First-principles data

Calculations on the (210) surface of ThRuZn (space group Pnma) with PET-MAD, on structures that it relaxed and DFT didn't (remark: on (210), nearest to Ru and Th) yield an energy of CH4's fragments side by side by a learned potential, which relaxed the structures of -0.04 eV.